Calculated properties

r2SCAN+rVV10 predicts that C14H20MnN2O10 in P-1 has a valence band effective density of states Nv at 300 K of 5.6e+20 cm^-3, a ΔE to next VB (same spin) of 0.01 eV and an E_VBM − E_VBM(opposite spin) of 1.62 eV.